Simulation summary

At the LAK on r2SCAN geometries level, an O atom (bonded to 1 In, 1 Ga and 1 Zn; 3.25 Å from the defect) at an O vacancy (charge 0; the missing O was bonded to 1 In, 1 Ga and 2 Zn; nearest metals Zn at 1.5 Å, Ga at 2.0 Å, Zn at 2.3 Å, In at 2.9 Å and Ga at 3.3 Å) in InGaZnO4 with an amorphous structure (remark: such values missed their lab check; a learned potential made the glass) shows a quadrupole coupling C_Q of ¹⁷O of 4.76 MHz.
According to transition-state theory on r2SCAN+rVV10, the reaction O-H* + SiMe3(NEt2) → O-SiMe3* + HNEt2 (SiMe3(NEt2) = (diethylamino)trimethylsilane) on amorphous SiO2 surface with an OH density of 4.1 nm⁻² (lateral cell area 1.45 nm², under 10 Pa of gas) (remark: this method missed its lab check on sticking probabilities; one patch of a glass that a learned potential made; the adsorbed and transition states count from slightly different forms of the surface; the reference surface relaxed to a lower form; the slab has a lower form) has a Arrhenius activation energy of the reaction from the adsorbed state (250 °C) of 0.49 eV, a log10 of the prefactor of the reaction from the adsorbed state in s⁻¹ (250 °C) of 11.7 and a log10 of the rate constant of the reaction from the adsorbed state in s⁻¹ (250 °C) of 6.9.
At the harmonic transition-state theory on RPBE//rev-vdW-DF2 level, the reaction Ru(CH2CHCH2)2(cod)* + O* → Ru(cyclo[CCH2CH2CHCHCH2CH2CH])(CH2CHCH2)2* + OH* on Ru(0001) (cod: 1,5-cyclooctadiene) shows a log10 of the forward rate constant in s⁻¹ (200 °C, per site at unit coverages) of -5.3, a log10 of the forward rate constant in s⁻¹ (300 °C, per site at unit coverages) of -2.1, a log10 of the forward rate constant in s⁻¹ (400 °C, per site at unit coverages) of 0.1 and a log10 of the backward rate constant in s⁻¹ (300 °C, per site at unit coverages) of -6.1.